Calculated properties

Q: What does RPBE give for a (010)-oriented surface of yttrium orthotantalate (YTaO4) [P2_1/c] (slab thickness = 4.9 Å) (remark: doubtful: it includes the strain energy of another functional's geometry)?
A: The E_surf is 0.4 J/m2.

Task: estimate the MACE-MPA-0 (machine-learned potential) result for CrMoCN (11-20) [P3m1] (slab thickness = 4.2 Å).
Answer: E_surf 2.2 J/m2

Task: estimate the DFT (PBEsol) result for CoNiSi2 (110) [Pmm2] (slab thickness = 4.3 Å).
Answer: E_surf 1.5 J/m2

Q: What does DFT (PBE) give for WTiN2 (10-10) [P-3m1] (slab thickness = 9.9 Å)?
A: The E_surf is 1.1 J/m2.

Q: What does DFT (PBEsol) give for a (11-20)-oriented surface of zinc silicon nitride (ZnSiN2) [P3m1] (slab thickness = 6.1 Å)?
A: The E_surf is 1.2 J/m2.

Q: What does DFT (PBE) give for PtNiGe2 (010) [P2_1/m] (slab thickness = 5.4 Å) (remark: doubtful: it includes the strain energy of another functional's geometry)?
A: The E_surf is 1.4 J/m2.

Q: What does DFT-LDA give for CaHfO2F2 (11-20) [R3m] (slab thickness = 5.5 Å)?
A: The E_surf is 1.0 J/m2.

Task: estimate the DFT (PBEsol) result for ordered GaP0.4As0.4Sb0.2 (010) [Cm] (slab thickness = 4.0 Å).
Answer: E_surf 0.6 J/m2

Q: What does PET-OMAD-S (machine-learned potential) give for the (11-20) surface of AgCu [R-3m] (5.5 Å film)?
A: The E_surf is 1.4 J/m2.

Task: estimate the revPBE+D3(BJ) result for the (010) surface of MgZnO2 [Pmmn] (4.2 Å film) (remark: doubtful: it includes the strain energy of another functional's geometry).
Answer: E_surf 1.5 J/m2

Task: estimate the DFT-LDA result for a (001)-oriented surface of indium metal (In) [I-43d] (slab thickness = 9.0 Å) (remark: doubtful: it includes the strain energy of another functional's geometry).
Answer: E_surf 0.6 J/m2
Experimentally, In (I4/mmm) has a mean surface energy of 0.63 J/m² (generally measured just below the melting point).

Task: estimate the PBE+D4 result for Na2LiN3O6 (010) [Imm2] (slab thickness = 15.4 Å) (remark: doubtful: it includes the strain energy of another functional's geometry).
Answer: E_surf 0.3 J/m2

Task: estimate the DFT (PBE) result for wurtzite zinc monoxide (11-20) (slab thickness = 9.9 Å).
Answer: E_surf 0.9 J/m2

Q: What does DFT (PBEsol) give for ordered Sc0.25Al0.75N (11-20) [P3m1] (slab thickness = 8.0 Å)?
A: The E_surf is 1.8 J/m2.

Q: What does MACE-MPA-0 (machine-learned potential) give for CoPdSi2 (001) [P2_1] (slab thickness = 9.3 Å)?
A: The E_surf is 1.3 J/m2.

Q: What does DFT (PBEsol) give for the (110) surface of NiPdSi [F-43m] (7.8 Å film) (remark: doubtful: it includes the strain energy of another functional's geometry)?
A: The E_surf is 1.6 J/m2.

Task: estimate the DFT (PBEsol) result for ordered W0.5Mo0.5 (010) [Cmme] (slab thickness = 4.4 Å).
Answer: E_surf 3.2 J/m2

Task: estimate the PW91 result for the (010) surface of WGeSi [Cmcm] (12.1 Å film) (remark: doubtful: it includes the strain energy of another functional's geometry).
Answer: E_surf 1.7 J/m2

Q: What does WC give for Ga2AlAsSb2 (010) [Imm2] (slab thickness = 8.5 Å) (remark: doubtful: it includes the strain energy of another functional's geometry)?
A: The E_surf is 0.6 J/m2.

Task: estimate the optB88-vdW result for ordered In0.5Al0.5As0.5Sb0.5 (11-20) [R3m] (slab thickness = 4.3 Å) (remark: doubtful: it includes the strain energy of another functional's geometry).
Answer: E_surf 0.4 J/m2

Q: What does DFT (PBE) give for the (010) surface of AuAlS3 [Cc] (16.9 Å film) (remark: doubtful: it includes the strain energy of another functional's geometry)?
A: The E_surf is 0.3 J/m2.

Q: What does r2SCAN meta-GGA give for MoPt2-type VNi2 (001) (slab thickness = 3.8 Å) (remark: doubtful: it includes the strain energy of another functional's geometry)?
A: The E_surf is 3.0 J/m2.

Task: estimate the DFT (PBEsol) result for the (11-20) surface of Mn2BiAs [P-6m2] (3.8 Å film).
Answer: E_surf 0.7 J/m2

Task: estimate the WC result for Ta2NbAl9 (100) [C2/m] (slab thickness = 8.5 Å) (remark: doubtful: it includes the strain energy of another functional's geometry).
Answer: E_surf 2.5 J/m2